{"formula": "ZnRh2Pt", "sg": "Cmmm, orthorhombic", "xc": "RPA@r2SCAN", "formation energy [eV atom⁻¹]": -0.2}
{"formula": "MgZn3Zr4Bi4", "sg": "I4mm", "xc": "GGA-PBEsol", "formation energy [eV atom⁻¹]": -0.3}
{"formula": "SnZnRhRu", "sg": "F-43m, cubic", "xc": "PET-OMat-S (machine-learned potential)", "formation energy [eV atom⁻¹]": -0.3}
{"formula": "BaNi2Si2O7", "sg": "I4/mmm", "xc": "GGA-PBEsol", "remark": "not the ground state", "formation energy [eV atom⁻¹]": -1.9}
{"formula": "MgCuZn2", "sg": "Cmmm", "xc": "BEEF-vdW", "formation energy [eV atom⁻¹]": -0.1}
{"formula": "SnSTe", "sg": "P21/c, monoclinic", "xc": "HSE06+D3(BJ)", "formation energy [eV atom⁻¹]": -0.3}
{"formula": "CdCu2SiTeS3", "sg": "Cm, monoclinic", "xc": "MACE-MPA-0+D3(BJ) (machine-learned potential)", "formation energy [eV atom⁻¹]": -0.4}
{"formula": "Sn3H12GaN", "sg": "R3m", "xc": "r2SCAN+D3(BJ)", "formation energy [eV atom⁻¹]": 0.2}
{"formula": "RuTi2ZrN4", "sg": "R3m, rhombohedral", "xc": "HSE", "remark": "doubtful: it includes the strain energy of another functional's geometry", "formation energy [eV atom⁻¹]": -1.3}
{"formula": "Co4MoHf", "sg": "F-43m, cubic", "xc": "HSE", "remark": "doubtful: a missing or small moment may come from starting with too little spin, or none", "formation energy [eV atom⁻¹]": 0.5}
{"formula": "TaMnIrNi", "sg": "Pmmm", "xc": "optB86b-vdW", "remark": "doubtful: it includes the strain energy of another functional's geometry", "formation energy [eV atom⁻¹]": -0.4}
{"formula": "MgIn2Se4", "sg": "Fd-3m", "xc": "HSE", "formation energy [eV atom⁻¹]": -0.9}
{"formula": "GaIrZrMg", "sg": "F-43m, cubic", "xc": "SG4", "formation energy [eV atom⁻¹]": -0.6}
{"formula": "Y2IrAgC", "sg": "P4/mmm", "xc": "MS0", "formation energy [eV atom⁻¹]": -0.6}
{"formula": "Zn2MgSSe2", "sg": "I-4m2, tetragonal", "xc": "r²SCAN", "formation energy [eV atom⁻¹]": -1.1}
{"formula": "MgZnAl", "sg": "Imma", "xc": "r²SCAN", "formation energy [eV atom⁻¹]": -0.1}